Computed values

At the DFT (r2SCAN) level, Li5AlSe4 (P2_1/m, #11) shows a mean atomic volume of 19.4 Å3/atom.
According to DFT (r2SCAN), Cs3Mg2F7 (I4/mmm, #139) has a formation enthalpy of -3.40 eV/atom.
At the r2SCAN+rVV10 level, CeZrSb (I4/mmm, #139) shows a formation enthalpy of -0.88 eV/atom.
According to DFT (r2SCAN), the Cu2GaAl2(01-11) surface (P-3m1, #164) has a surface energy of 1.00 J m⁻².
At the r2SCAN+rVV10 level, ReO3-type UO3 shows a mass density of 6.73 g/cm³, an energy above the lowest-energy combination of other phases of 39 meV/atom and an E_coh of 6.84 eV/atom. When it is measured, the density is 6.67 g/cm³ (δ, X-ray).
At the DFT (r2SCAN) level, the (110) surface of LaNi (Pm-3m) (no spin) shows a surface energy of 0.71 J m⁻².
At the DFT (r2SCAN) level, the LuYTi4Ge2(001) surface (Amm2, #38) shows a surface energy of 0.92 J m⁻².
At the DFT code (PBEsol) level, BN: monolayer hexagonal BN with 2 B removed, structure 29ea4f shows a total energy change from the initial state of 2.16 eV.
At the DFT (r2SCAN) level, Ba3SrO4 (R-3m) shows a net magnetic moment μ of 0.00 μB per atom.
At the hybrid DFT (HSE06) level, MgAl2Se4 (I-4) shows a computed band-gap energy of 3.78 eV.
According to r2SCAN+rVV10, AgSbF8 (P-1, #2) has a formation enthalpy of -1.92 eV/atom.
According to DFT (PBE), CsIr2Si2 (I4/mmm) has a mass density of 7.73 g/cm³, an E_coh of 5.32 eV/atom and a DOS at the Fermi level of 0.54 per eV per atom.
According to VASP (r2SCAN), GaP with 1×10¹³ cm⁻³ Mg at +0.39% strain has a dopant ionisation energy of 46.7 meV and an RMS radius of 2.43 nm.
According to HSE (33% exact exchange) with PBEsol spin-orbit shift, a crystal of GaAs grown at anion share 0.65 and a temperature of 900 °C, with beryllium doping of 10^20.6 per cm³ has an acceptor energy level of 0.0205 eV.
According to rev-vdW-DF2, cubic SrTiO3 (Pm-3m) has a mass density of 5.09 g/cm³. In the lab, it shows a density of 5.12 g/cm³ (tausonite, cubic perovskite).
At the VASP (PBEsol, Makov-Payne) level, S in Al43Ga5N48 shows a depth of the (+/−) charge transition level of -0.233 eV and an energy for optical ionization of 0.876 eV.
At the DFT code (r2SCAN) level, a crystal of MoS2 grown at anion share 0.3 and a temperature of 1100 °C, with titanium doping of 10^20.5 per cm³ (remark: in holes, at the solubility limit) shows a log10 of the doping limit per cubic centimeter of 18.02.
According to r2SCAN, with faces that PET-OMat relaxed and DFT didn't, LiSc2CCl2 (P-3m1, #164) (face: (0 0 1)) has a formation energy of a 5 nm nanoparticle (slabs relaxed with an MLIP only) of -1.541 eV/atom.
At the r2SCAN+rVV10 level, high-temperature LaBO3 shows a computed smallest direct band-gap energy Eg,dir of 5.04 eV.
According to r2SCAN+rVV10, Cs3Cu2I5 (Pnma, #62) has an energy gain upon hole self-trapping of 0.32 eV and a STH level depth of 0.72 eV.
According to DFT (r2SCAN), Tc2Al2GeSi (Pc) has a formation enthalpy of -0.53 eV/atom.
According to DFT (r2SCAN), the (110) surface of ZrGa2Al (I-4m2) has a surface energy of 1.68 J m⁻².
According to DFT (PBEsol), the bromine-functionalized (111) Si face of cubic (3C) SiC at a strain of −1.4% (remark: counted from the hydrogen-terminated face) has an induced surface stress Δσs of -10.6 N/m.
At the DFT (r2SCAN) level, Er3Pt2 (R-3) shows a mean atomic volume of 23.3 Å3/atom.